1. P2 W1 in Cmc2<sub>1</sub>, Sc on the W site (Sc<sub>W</sub>), 1 in 12: HSE06 electronic DOS in a window of about ±0.4 eV centered on the Fermi energy 0.157 states/eV per atom
2. C1 Lu8 N1 O6 in Fm-3m: r²SCAN volume 13.0 Å³ per atom
3. Ga1 Ge1 Sb1 in R-3m, neutral antisite Ga on the Sb sublattice (Ga<sub>Sb</sub>), 24-atom cell, from the pure elements: r²SCAN energy of formation 0.95 eV
4. CoCu2Al4 in C2/m, Ag substituting for Cu, 1 in 10: HSE06 electronic DOS in a window of about ±0.4 eV centered on the Fermi energy 0.314 states/eV per atom
5. As4 Au1 Ba2 Cu3 in C222, P on the As site (P<sub>As</sub>) (site 1 of 3), 1 in 12: PBEsol electronic DOS in a window of about ±0.4 eV centered on the Fermi energy 0.358 states/eV per atom
6. Al1 Mo4 S8 in F-43m, In on the Mo site (In<sub>Mo</sub>), 1 in 8: HLE17 electronic DOS in a window of about ±0.4 eV centered on the Fermi energy 0.224 states/eV per atom, spin polarisation of the electronic states near the Fermi level -28.86 %, net spin magnetic moment per cell 0.776 μ_B, largest atomic spin magnetic moment 0.838 μ_B
7. Cl5 Ni1 Rb2 in I4mm: PET-OMat-S (machine-learned potential) volume 30.9 Å³ per atom
8. Al2 N6 Sc3 Y1 in P2/m, neutral Al vacancy (V<sub>Al</sub>), 24-atom cell: PBEsol net spin magnetic moment per cell 1.093 μ_B, largest atomic spin magnetic moment 0.216 μ_B
9. melilite-type Ba<sub>2</sub>CuGe<sub>2</sub>O<sub>7</sub>(100), 8.5 Å film: PBEsol+U largest atomic spin magnetic moment 0.597 μ_B
10. Nb2V2C3 in C2/m, (001) surface, 10.0 Å film: PBEsol surface energy 2.53 J/m^2
11. Ca4 Mg1 S5 in Immm, neutral native Ca interstitial (Ca<sub>i</sub>), 30-atom cell, from the pure elements: optB88-vdW (remark: doubtful: it includes the strain energy of another functional's geometry) energy of formation 2.30 eV
12. Al7 Co1 Cu2 Ni3 Pt1 in Amm2: PET-OMat-S (machine-learned potential) speed of sound (shear waves, polycrystal) 2.908 km/s, Debye temperature from elastic constants 415.6 K
13. Zr4Sb2AsP in P-3m1, neutral As vacancy, 32-atom cell: HSE06 electronic DOS in a window of about ±0.4 eV centered on the Fermi energy 0.378 states/eV per atom
14. V7Ge in I4/mmm, (100) surface, 8.4 Å film: HSE06 electronic DOS in a window of about ±0.2 eV centered on the Fermi energy 0.708 states/eV per atom
15. Mg1 Sb2 Zr1(10-10) in P-3m1, 7.1 Å film: PBEsol calculated energy gap 0.00 eV
16. Rb2Cd2OSe2 in C2/m, (010) surface, 8.5 Å film: HSE06 surface energy 0.39 J/m^2
17. Hf2 Nb1 S10 Zr2 in P3m1, P on the S site (P<sub>S</sub>) (site 4 of 10), 1 in 30: r²SCAN+D3(BJ) electronic DOS in a window of about ±0.4 eV centered on the Fermi energy 0.271 states/eV per atom
18. 12R-Ba4CeMn3O12, P on the O site (PO) (6-fold site), on 1 of 36 sublattice sites: PBEsol (remark: not the ground state; doubtful) net spin magnetic moment per cell 26 μ_B
19. CrMnCoSi in F-43m: r²SCAN (remark: doubtful) volume 12.4 Å³ per atom
20. W3Al8 in C2/m, (100) surface, 4.5 Å film: HSE03 electronic DOS in a window of about ±0.2 eV centered on the Fermi energy 0.447 states/eV per atom
21. S3 Se1 Sn1 Ti1 in Imm2, Sb on the Se site (Sb<sub>Se</sub>), 1 in 6: r²SCAN substitutional energy 1.32 eV
22. BaPdGe in P213, (001) surface, 13.5 Å film: rev-vdW-DF2 electronic DOS in a window of about ±0.2 eV centered on the Fermi energy 0.526 states/eV per atom
23. Ge1 Ir2 Mg4 Si1(11-20) in P-6m2, 6.3 Å film: r²SCAN+SOC calculated energy gap 0.00 eV
24. Pd1 Sn2 Sr1 Zn1(100) in P4/nmm, 6.8 Å film: HSE06 (remark: doubtful) electronic DOS in a window of about ±0.2 eV centered on the Fermi energy 0.502 states/eV per atom